First-principles data

Cs3NaS (Pm-3m) / PET-MAD-S 1.6 (machine-learned potential) (remark: without LO-TO splitting) / top zone-centre optical mode 117 cm-1